Calculated properties

With LDA on r²SCAN+rVV10 geometries, we obtain for a T-phase (P4mm) PbTiO3 (001) layer between two grounded Pt (001) contacts (17 cation planes thick, ending in PbO, at -2% biaxial strain, fcc Pt strained to fit the film, abrupt single-domain model) (remark: not checked against measurements) an out-of-plane E-field in the film (negative if depolarizing) of -1.7 MV/cm.
Calculations on an O atom (bonded to 2 In and 1 Ga; to 2 In, 1 Ga and 1 Zn without the defect; 3.87 Å from the defect) at interstitial H (charge -1; as H on metal; nearest metals Ga at 1.6 Å, In at 2.6 Å, Zn at 2.7 Å, In at 3.4 Å and Ga at 3.6 Å) in reduced-density amorphous InGaZnO4 (ρ = 4.75 g cm⁻³) with DFT (r2SCAN) (remark: not checked against measurements; a learned potential made the glass; usually not the lowest form at this charge; without the cell's charged background, about 0.2 eV higher per unit of positive charge; with the core hole its sign may differ) yield an initial-state contribution to the O 1s binding energy shift from the average over O atoms in the defect-free film of -0.48 eV and a ΔEB(O 1s, initial state) with respect to the same site in the defect-free cell of -0.44 eV.